DFT results

Compound & Case & Functional & Remark & Initial-state Zn 1s binding-energy shift (relative to its element's mean in the defect-free film) [eV] & Initial-state Zn 1s binding-energy shift (relative to the same atom without the defect) [eV] \\
\hline
amorphous InGaZnO4 (a-InGaZnO4) & Zn atom (bonded to 4 O; 3.79 Å from the defect) at interstitial H (charge +1; as a hydroxyl; nearest metals Zn at 2.4 Å, Zn at 2.5 Å, Zn at 2.5 Å, In at 2.7 Å and Ga at 2.9 Å) & DFT-r2SCAN & not checked against measurements; a learned potential made the glass; without the cell's charged background, about 0.2 eV higher per unit of positive charge; with the core hole its sign may differ & 0.17 & 0.02 \\